DFT results

Task: estimate the LDA result for In2Bi (P6_3/mmc, No. 194).
Answer: near-Fermi-level density of states (DOS, window half-width ≈ 0.4 eV) 0.455 states/eV per atom

Q: What does r²SCAN give for neutral O in an interstitial position (O_i) in ZrNbCN (P4/mmm, No. 123) (cell size N_atoms = 32)?
A: The near-Fermi-level density of states (DOS, window half-width ≈ 0.4 eV) is 0.341 states/eV per atom.

Task: estimate the LDA result for Al8C3Si3 (Cm, No. 8).
Answer: near-Fermi-level density of states (DOS, window half-width ≈ 0.4 eV) 0.182 states/eV per atom

Task: estimate the PBE result for ζ′-Au5Sn (R32, No. 155) (remark: doubtful).
Answer: near-Fermi-level density of states (DOS, window half-width ≈ 0.4 eV) 0.242 states/eV per atom

Task: estimate the PBEsol result for P replacing C (P_C) in LaB2C2 (P4/mbm, No. 127) (doped with 12.5% phosphorus).
Answer: near-Fermi-level density of states (DOS, window half-width ≈ 0.4 eV) 0.218 states/eV per atom

Task: estimate the PBE result for Ti4C3N (R-3m).
Answer: near-Fermi-level density of states (DOS, window half-width ≈ 0.4 eV) 0.216 states/eV per atom

Task: estimate the PBEsol result for GaAl3N2As2 (R3m).
Answer: near-Fermi-level density of states (DOS, window half-width ≈ 0.4 eV) 0.170 states/eV per atom

Q: What does PBE give for Al4N3P (P3m1)?
A: The near-Fermi-level density of states (DOS, window half-width ≈ 0.4 eV) is 0.070 states/eV per atom.

Task: estimate the r²SCAN result for Fe2CoRh (Fm-3m, No. 225).
Answer: near-Fermi-level density of states (DOS, window half-width ≈ 0.4 eV) 0.552 states/eV per atom, spin polarization near the Fermi level -55.12 % and largest local spin magnetic moment μ_spin 3.177 Bohr magnetons

Task: estimate the PBEsol result for N substituting for O in HfOTe (P3m1) (25% N).
Answer: near-Fermi-level density of states (DOS, window half-width ≈ 0.4 eV) 0.146 states/eV per atom

Task: estimate the SCAN result for TaIrSi (Pnma, No. 62).
Answer: near-Fermi-level density of states (DOS, window half-width ≈ 0.4 eV) 0.272 states/eV per atom

Task: estimate the PBE result for NbSb2 (niobium diantimonide) (C2/m, No. 12).
Answer: near-Fermi-level density of states (DOS, window half-width ≈ 0.4 eV) 0.265 states/eV per atom

Q: What does MS2 give for a neutral Ru antisite on the Pt site (Ru_Pt) in Ru2Pt (R32, No. 155) (cell size N_atoms = 24)?
A: The near-Fermi-level density of states (DOS, window half-width ≈ 0.4 eV) is 1.069 states/eV per atom.

Task: estimate the rev-vdW-DF2 result for 3R-niobium(IV) sulfide (remark: doubtful).
Answer: near-Fermi-level density of states (DOS, window half-width ≈ 0.4 eV) 0.695 states/eV per atom

Q: What does r²SCAN give for Bi replacing Sn (Bi_Sn) (site 1 of 2) in ZrAg5Sn2 (Pmm2, No. 25) (1 in every 8 substituted)?
A: The near-Fermi-level density of states (DOS, window half-width ≈ 0.4 eV) is 0.399 states/eV per atom.

Q: What does PW91 give for O replacing N (O_N) (site 4 of 4) in Ga2AlN2P (P3m1, No. 156) (1 in every 12 substituted)?
A: The near-Fermi-level density of states (DOS, window half-width ≈ 0.4 eV) is 0.098 states/eV per atom.

Q: What does PBE give for As replacing Si (As_Si) in LaRuSi (P4/nmm, No. 129) (1 in every 8 substituted)?
A: The near-Fermi-level density of states (DOS, window half-width ≈ 0.4 eV) is 0.679 states/eV per atom.

Q: What does WC give for S substituting for N (site 3 of 3) in HfZrTiN3 (C2) (1 in 15)?
A: The near-Fermi-level density of states (DOS, window half-width ≈ 0.4 eV) is 0.396 states/eV per atom.

Q: What does r²SCAN give for Ir4In5Ga3 (P-43m, No. 215)?
A: The near-Fermi-level density of states (DOS, window half-width ≈ 0.4 eV) is 0.456 states/eV per atom.

Q: What does PBE give for a neutral Al vacancy defect (Vac_Al) (next to 8 Al, 3 Ti and 1 W) in TiWAl6 (C2/m, No. 12) (cell size N_atoms = 24)?
A: The near-Fermi-level density of states (DOS, window half-width ≈ 0.4 eV) is 0.402 states/eV per atom.

Task: estimate the PBE result for Ti substituting for Zr (site 2 of 3) in HfZr5N6 (P-1) (1 in 10).
Answer: near-Fermi-level density of states (DOS, window half-width ≈ 0.4 eV) 0.326 states/eV per atom

Q: What does MS2 give for W replacing Ta (W_Ta) (6-fold site) in Ta3AlC2 (P6_3/mmc, No. 194) (doped with 5.56% tungsten)?
A: The near-Fermi-level density of states (DOS, window half-width ≈ 0.4 eV) is 0.216 states/eV per atom.

Task: estimate the r²SCAN result for a neutral Ta vacancy defect (Vac_Ta) (16-fold site) in TaWCSi (P-1, No. 2) (+1.2% biaxial strain in the (001) plane of the ordered structure, 24-atom supercell).
Answer: near-Fermi-level density of states (DOS, window half-width ≈ 0.4 eV) 0.371 states/eV per atom

Q: What does rev-vdW-DF2 give for Br replacing Te (Br_Te) in SnPtS2Te2 (P2/m, No. 10) (doped with 25% bromine)?
A: The near-Fermi-level density of states (DOS, window half-width ≈ 0.4 eV) is 0.338 states/eV per atom.